Simulation summary

| Compound | Space group | System | Theory | Result | observed |
|---|---|---|---|---|---|
| MgZnBe2S4 | I-4 | - | r²SCAN+rVV10 | magnetic moment per atom 0.00 μB per atom | - |
| Ba3As | C2/m | - | r²SCAN+rVV10 | magnetic moment per atom 0.25 μB per atom | - |
| RhBO3 | Cmcm | - | DD-RSH-CAM with spin-orbit coupling | computed energy by which the lowest direct gap exceeds the band gap with the DD-RSH-CAM functional 0.28 eV | - |
| LiHoMgWN4 | Pna21 | - | DFT-r2SCAN | d_h 44.2 pC/N; minimum principal piezoelectric strain coefficient for a field along the polar axis -65.4 pC/N; maximum shear-mode piezoelectric charge coefficient 155.4 pC/N; max. thickness-shear k² 60.8 % | - |
| CdHgCs2F6 | Fm-3m | - | DFT-r2SCAN | computed VBM–CBM gap 2.45 eV | - |
| LaBi2Te4I | P3m1 | - | HSE06 with spin-orbit coupling | proportion of conduction band edge spin polarization along one axis, HSE06 hybrid functional 50 %; spin splitting at the bottom of the conduction band with the HSE06 hybrid functional 0.000 meV; HSE06+SOC band gap 0.26 eV; HSE06 spin splitting at the valence band maximum 58 meV; HSE06 conduction-band-edge Rashba constant 0.24 eV Å; overall single-axis fraction of the CBM spin texture (HSE06) 50 % | - |
| Au3Ag2Rb | Cmmm | - | DFT-r2SCAN | ρ 11.07 g/cm³; decomposition energy ΔE_d (compound minus competing phases) 38 meV per atom; cohesive energy 2.94 eV per atom; total DOS at the Fermi energy 0.23 per eV per atom | - |
| AlHTe | Pbca | - | a calculation of effective masses (r²SCAN on HSE06+D3's structure, without spin-orbit coupling) | absolute CBM offset between spin channels 0.00 eV; vertical energy gap from the conduction band edge to the next band up 0.35 eV; minimum VB1–VB2 splitting over states near the VBM 0.00 eV; minimum eigenvalue of the hole effective-mass tensor 0.78 mₑ; effective hole mass m_h* along the direction of largest mass 1.21 mₑ; energy separation between the VBM and the opposite-spin valence band edge 0.00 eV | - |
| Mo4Si2P7 | R3m | - | optB88-vdW | volume per atom 16.8 Å^3/atom | - |
| TiNbCu | P4/nmm | - | DFT-r2SCAN | volume per atom 15.4 Å^3/atom | - |
| WTiZnLiO6 | R3 | - | r²SCAN+rVV10 | computed VBM–CBM gap 0.00 eV | - |
| hexagonal silver oxide | P-3m1 | - | r²SCAN+rVV10 | ΔE_f -0.08 eV per atom | Ag2O (Pn-3m): formation enthalpy -30.6 kJ/mol, or -0.106 eV/atom (298 K) |
| CaCuZnAl3 | P-6m2 | - | DFT-r2SCAN | ρ 3.92 g/cm³; decomposition energy ΔE_d (compound minus competing phases) 43 meV per atom; cohesive energy 3.33 eV per atom; total DOS at the Fermi energy 0.24 per eV per atom | - |
| beta-Mg3As2 | P-3m1 | (10-11) surface | r²SCAN+rVV10 | IP 3.98 eV | - |
| Cs3CuSn4 | Pmmn | temperature: 300 | DFT-r2SCAN | maximum directional lattice thermal conductivity at room temperature from the Boltzmann transport equation with r2SCAN 0.69 W m⁻¹ K⁻¹; direction-averaged phonon thermal conductivity of the isotopically pure crystal at room temperature from the Boltzmann transport equation with r2SCAN 0.41 W m⁻¹ K⁻¹; relative weight of four-phonon processes in the scattering of heat-conducting phonons at room temperature (r2SCAN Boltzmann transport) 17.3 %; thermal-conductivity-weighted median phonon mean free path at room temperature from r2SCAN BTE calculations 9.7 nm; r2SCAN-BTE κ_l ∥ a at room temperature 0.29 W m⁻¹ K⁻¹; component of the lattice thermal conductivity tensor along b at room temperature (DFT-r2SCAN, BTE) 0.25 W m⁻¹ K⁻¹ | - |
| La3YNi2Ti2O12 | P-1 | - | DFT-r2SCAN | volume per atom 11.9 Å^3/atom | - |
| Nb4CN2 | Cmmm | spin-orbit: if heavy | isotropic Eliashberg theory in r²SCAN | superconducting critical temperature T_c from the isotropic Eliashberg equations 8.8 K | - |
| CuBe2BS4 | Pmn21 | - | HISS | band gap calculated with HISS 4.14 eV; computed excess of the smallest direct bandgap over the fundamental bandgap at the HISS level 0.24 eV | - |
| BeZrSi | P6_3/mmc | (20-23)-oriented surface | DFT-r2SCAN | γ_surf 2.22 J m⁻² | - |
| InTl | I4_1md | - | DFT-r2SCAN | avg. imaginary dielectric constant from band-to-band transitions (800–2500 nm) 56.6; average 700–1350 nm optical absorption per particle volume for a small spherical nanoparticle in water 2.0 μm² per μm³; average 400–700 nm optical absorption per particle volume for a small spherical nanoparticle in water 7.3 μm² per μm³ | - |
| SnHg2P2Se | I-4m2 | - | DFT-r2SCAN | compression modulus 60 GPa | - |
| ZnVN2 | I-42d | (111) surface | DFT-r2SCAN | γ_surf 1.42 J m⁻² | - |
| BiN | P63mc | - | DFT-r2SCAN | volume per atom 21.0 Å^3/atom | - |
| Mg2ZrTa2O9 | R-3c | (10-17) surface | DFT-r2SCAN | γ_surf 1.29 J m⁻² | - |